Computed values

r2SCAN+U gives VO [Pmmn, No. 59] a V–O nearest-neighbor distance of 2.15 Å. r2SCAN+rVV10 gives K3AgTe4 [Immm] a mean atoms-in-molecules (AIM) charge on K of 0.80 e, a mean atoms-in-molecules (AIM) charge on Ag of 0.11 e and a mean atoms-in-molecules (AIM) charge on Te of -0.63 e.